According to HSE06, ordered ZrIn0.5Al0.5 [P4/mmm] has a θ_D from elastic constants of 360.7 K. At the BEEF-vdW level, ScAlWO6 [P-31c] shows a θ_D from elastic constants of 575.8 K. According to PBEsol, Mg3Zn3S2Te4 [P3m1] has a θ_D from elastic constants of 214.6 K. According to HSE06, CaLuZn [I4mm] has a θ_D from elastic constants of 249.0 K. According to r2SCAN, NiNbAl2 [P4/mmm] has a θ_D from elastic constants of 530.5 K. According to PBEsol, cotunnite (PbCl2) (at 4 GPa) has a θ_D from elastic constants of 186.0 K. Experiment gives PbCl2 (orthorhombic, Pnma) at ambient pressure a Debye temperature of 148.7 K (single crystal, 298 K, from elastic constants, isotropic Hill average from single-crystal elastic constants, Brillouin scattering). According to HSE06, Ba2ScO3F [P4/nmm] has a θ_D from elastic constants of 368.3 K. According to PBEsol, Ba2AuN [R3m] has a θ_D from elastic constants of 166.2 K. At the PBEsol level, TaTiRu3 [Cmcm] shows a θ_D from elastic constants of 399.4 K. According to PBEsol, RhPt2Sn [P4/mmm] has a θ_D from elastic constants of 323.1 K. At the AM05 level, CuAgCl2 [P-4m2] shows a θ_D from elastic constants of 142.6 K. According to PBEsol, Mg6S2Te3Se [P1] has a θ_D from elastic constants of 226.3 K. According to PBEsol, Ga3BNSb3 [Amm2] has a θ_D from elastic constants of 298.7 K. At the PBEsol level, V2W2CN3 [Pmm2] shows a θ_D from elastic constants of 720.1 K. At the LDA level, Cu2HgSiS4 [I-42m] shows a θ_D from elastic constants of 307.2 K. At the HSE06 level, SrMgPd2 [R-3m] shows a θ_D from elastic constants of 231.9 K.